Simulation summary

| Formula | Symmetry | Method | Computed electronic band gap [eV] |
|---|---|---|---|
| ZnBeO2 | I-42d | r²SCAN | 3.35 |